Q: What does rev-vdW-DF2 give for the reaction Si2H6* → 2 SiH3* on Si-terminated tetragonal MoSi2(112) precovered with 3.6 (Cp) per nm² (1.65 nm² cell) (remark: the barrier may be too high, as the path starts above the reactants' lowest state; the layer rearranges into a higher form than its reference, and a lower one may exist; the search may have missed a lower arrangement of the layer)?
A: The Si-Si distance in the transition state (breaking bond) is 2.72 Å, the magnitude of the transition state's imaginary frequency (rigid slab) is 187 cm-1, the net Bader charge on the adsorbate in the transition state is -0.03 e and the zero-point correction to the forward barrier is -0.03 eV.